Compound, System, Method, Remark, Reaction threshold energy from thermochemistry at 0 K [eV]
the gas-phase dissociative electron attachment e⁻ + Si(NEtMe)(OMe)3 → Si(OMe)3⁻ + NEtMe, -, PBE0-D3(BJ)//ωB97X-D3(BJ), not checked against measurements, 2.83
the gas-phase dissociative electron attachment e⁻ + GeF(dmamp) → GeF⁻ + dmamp, dmamp: 1-dimethylamino-2-methyl-2-propoxo, r2SCAN-D4//ωB97X-D3(BJ), not checked against measurements, 3.32
"dissociative electron ionisation of an isolated SnF(OH) molecule into Sn(OH)⁺, atomic fluorine and 2 outgoing electrons", -, CCSD(T)//ωB97X-D3(BJ), not checked against measurements, 12.06
the gas-phase ion-pair formation e⁻ + Mo(C4H6)(CO)3 → Mo(C4H6)(CO)2⁻ + CO⁺ + e⁻, ligand: butadiene, B2GP-PLYP-D3(BJ)//ωB97X-D3(BJ), not checked against measurements, 14.58
the gas-phase dissociative ionization e⁻ + SnMe3(CF3) → SnMe3 + CF3⁺ + 2 e⁻, -, B2GP-PLYP-D3(BJ)//ωB97X-D3(BJ), not checked against measurements, 12.08
gas-phase dissociative electron attachment e⁻ + MgEt2 → MgEt + C2H5⁻, -, ωB97M-V//ωB97X-D3(BJ), not checked against measurements, 2.64
the gas-phase ion-pair formation e⁻ + AsO2F → AsO2⁺ + F⁻ + e⁻, -, r2SCAN-D4//ωB97X-D3(BJ), not checked against measurements, 11.31
the gas-phase dissociative electron attachment e⁻ + Ru(C6H6)(chd) → Ru(chd)⁻ + C6H6, "chd: 1,3-cyclohexadiene", ωB97M-V//ωB97X-D3(BJ), not checked against measurements, 2.75